Crystal  Space group  Theory  Result
Ni1 Si3 Tb1  Cmmm  r²SCAN  mass density 6.16 g cm⁻³; signed distance to the hull of all other phases (positive above) -11 meV atom⁻¹; N(E_F) 0.24 per eV per atom
Ba3 Lu1 O9 Sb2  Immm  r²SCAN  mean atomic volume 15 Å3/atom
Br1 Ni2 Po2  R-3m  r²SCAN  mass density 8.82 g cm⁻³; signed distance to the hull of all other phases (positive above) 124 meV atom⁻¹; E_coh per atom 3.13 eV/atom; N(E_F) 0.43 per eV per atom
ThTe3 (thorium tritelluride)  P21/m  r2SCAN+rVV10  formation energy from the elements -1.1 eV/atom
ZrSnO4  Pnc2  HSE  calculated direct band gap 4.86 eV; calculated band gap with SOC 4.84 eV
Lu1 S2 Tl1  R-3m  r²SCAN  formation energy from the elements -1.7 eV/atom
La1 Sc1 Zn2  P4/mmm  r²SCAN  mass density 5.90 g cm⁻³; signed distance to the hull of all other phases (positive above) 26 meV atom⁻¹; E_coh per atom 3.07 eV/atom; N(E_F) 0.80 per eV per atom
Ca3Sn12(BO3)10  P-1  r2SCAN with independent particles and HSE06's gap, where absorption reaches 1 per μm  threshold energy hν for an absorption coefficient of 1 per micron 3.61 eV
Cd2 Ti3  I4/mmm  r²SCAN  mass density 6.62 g cm⁻³; signed distance to the hull of all other phases (positive above) 38 meV atom⁻¹; E_coh per atom 3.28 eV/atom; N(E_F) 0.75 per eV per atom
Br4 I2 Pd1 Rb2  I4/mmm  r2SCAN+rVV10  m_e* 0.16 m_e
Ag1 Ba2 Li1 Te4  P-4m2  r2SCAN, from the optical spectrum  free-carrier plasma frequency ω_p 4.27 eV
H3 K3 Pb2 Sn4  P31m  r2SCAN+rVV10  mass density 4.94 g cm⁻³; E_coh per atom 2.68 eV/atom